According to r2SCAN+SOC, rhombohedral barium hexafluorostannate (BaSnF6) (space group R-3m) (uniaxially strained by +2% along [11-20]) has an E_strain of 1.319 meV per atom and a uniaxial stress (+ tensile, − compressive) of 1.373 GPa.
At the GGA-PBEsol level, ST12 germanium ([110]–[001] shear strain: +1.12%) shows an E_strain of 0.394 meV per atom and a shear stress τ of 0.551 GPa.
At the MACE-MPA-0 (machine-learned potential) level, La2CoNiO6 (space group R-3) (+3.6% shear strain between [11-20] and [1-100]) shows an E_strain of 2.494 meV per atom and a shear stress τ of 1.839 GPa.
At the OFR2 level, triclinic Br1 Cl3 Cs1 O1 V1 (space group P1) (under biaxial strain of +2% in the (100) plane, other dimensions fixed) shows an E_strain of 1.463 meV per atom and a mean in-plane normal stress in the tension-positive convention of 0.520 GPa.